Simulation summary

PBEsol predicts that a neutral missing Sb atom (site 2 of 3) in GaBPSb in Cm (24-atom host supercell) has an average DOS within approximately ±0.4 eV of the Fermi level of 0.163 states/eV per atom.